hybrid DFT (HSE06) gives Nb2WTaSi4P4 (space group I4mm) (remark: doubtful: it includes the strain energy of another functional's geometry) an energy of mixing from TaNbSi2P2 and WNbSi2P2 in the P4mm structure of -8.537 meV/atom.